Simulation summary

With hybrid DFT (HSE06), we obtain for ordered GeS0.2Se0.2Te0.6 (Cm, no. 8) a formation energy of -0.1 eV/atom.

Calculations on Al3PAsSb (C222_1, no. 20) with DFT-PBEsol (remark: doubtful) yield a mean electron effective mass of 0.30 m_e.